Simulation summary

Crystal & Space group & Method & Density [g/cm³] & Energy above competing phases [meV/atom] & Cohesive energy [eV/atom] & States at Fermi level [per eV per atom] \\
\hline
Pa3Sb4 & #220 & DFT-r2SCAN & 10.04 & -48 & 4.85 & 1.42 \\